tungsten diselenide, selenium recoil atom, 2H, atom with 3 W neighbours, 168-atom supercell, 0 K, lattice constants from r2SCAN+rVV10, PKA direction ≈3° from [11-20], 47° from the direction to a bonded neighbour, path passing 0.2 Å from the Se atom 3.3 Å along it, one MD run with a 29.7 eV PKA by PBEsol on r2SCAN geometries (remark: not checked against measurements) → total formation energy of the relaxed residual defects 6.25 eV
Si2N2O, recoiling Si atom, sinoite structure, axes c < b < a, bonded to 3 N and 1 O, 200-atom cell at 0 K, kicked along [0.15 0.22 -1], 48° from pointing at a bonded neighbour, on a line that passes 0.8 Å from the N atom 3.1 Å ahead by r2SCAN molecular dynamics (remark: not checked against measurements) → stored energy of the relaxed damage for a recoil energy of 61.6 eV 6.67 eV
gallium(III) nitride in P6_3mc, nitrogen recoil atom, wurtzite-type, 192-atom supercell at 0 K, one trajectory, recoil atom 4-fold coordinated by Ga, launched with 20.6 eV along [0.19 0.81 -1 0.17], 14° from head-on with a bonding partner, Ga atom 1.9 Å along the launch line and 0.5 Å off it by RPBE on r2SCAN geometries (remark: not checked against measurements) → total formation energy of the relaxed residual defects 5.99 eV
boron nitride in F-43m, nitrogen recoil atom, one simulation of a primary knock-on atom with 4 bonds to boron, 0 K cell of 184 atoms, launched with 32.6 eV roughly 3° off [111] and 68° from head-on toward a bonded neighbor, launch line passing 0.2 Å from the boron atom 4.7 Å ahead by HSE06 on r2SCAN geometries (remark: not checked against measurements) → total formation energy of the relaxed residual defects 14.46 eV